{"compound": "P-4m2 phase of Si3Ge with arsenic substituted for 1.56% of its germanium atoms (1.9×10²⁰ dopants per cm³)", "system": "ordered alloy, periodic array of neutral dopants, at the undoped r2SCAN lattice, site symmetry -42m", "method": "r²SCAN", "remark": "not checked against measurements", "average first-shell distance around arsenic [Å]": 2.430, "off-site displacement of the arsenic atom [Å]": 0.00, "average first-shell distance around the replaced atom in the undoped lattice [Å]": 2.396}
{"compound": "a-In–Ga–Zn–O with cation ratio In:Ga:Zn = 2:1:2", "system": "Zn atom (bonded to 4 O; 3.79 Å from the defect) at an O vacancy holding two H (charge +2; as one H on metal and a hydroxyl; the missing O was bonded to 3 In and 1 Ga; nearest metals Ga at 1.8 Å, In at 2.3 Å, In at 2.5 Å, In at 2.5 Å and Ga at 3.6 Å)", "method": "HSE06 on r2SCAN geometries", "remark": "such values missed their lab check; a learned potential made the glass", "⁶⁷Zn quadrupole coupling C_Q (eQV_zz/h) [MHz]": 9.0}
{"compound": "ordered Sc0.125Al0.875N", "space_group": "Cm, no. 8", "system": "Mo interstitial defect, an ordered alloy", "method": "r2SCAN with HSE06 band edges", "remark": "a lower state may be missing; less sure for a partly filled d or f shell; an unsure finite-size correction; the host's gap may be too narrow", "(+3/+2) charge transition level above the VBM [eV]": 2.01, "(+3/+2) charge transition level below the CBM [eV]": 3.33, "(+2/+1) charge transition level above the VBM [eV]": 2.77, "(+2/+1) charge transition level below the CBM [eV]": 2.58}
{"compound": "antimony adatom on cobalt (0001)", "method": "transition-state theory on RPBE", "remark": "the same calculation in r2SCAN+rVV10 missed its lab check on barriers; only a scale, as the barrier is under 3 kT", "site-to-site jump frequency per path along the easiest direction at 25 °C [s⁻¹]": 3.1e+11, "site-to-site jump frequency per path along the easiest direction at 100 °C [s⁻¹]": 4e+11, "site-to-site jump frequency per path along the easiest direction at 250 °C [s⁻¹]": 5.4e+11, "site-to-site jump frequency per path along the easiest direction at 400 °C [s⁻¹]": 6.4e+11}